crystal, symmetry, system, theory, cutoff frequency for 50% of the phonon heat transport in 100 nm grains [1/cm], cutoff frequency for 90% of the phonon heat transport in 100 nm grains [1/cm]
CsYbS2, P63/mmc, at 300 kelvin, r2SCAN+rVV10, 66, 105
Mn5O8, C2/m, at 600 K, r2SCAN+U, 101, 344
MgNiF4, I41md, at 300 kelvin, r2SCAN+U, 118, 264
β-hafnium nitride iodide, -, at 300 kelvin, r2SCAN+rVV10, 84, 135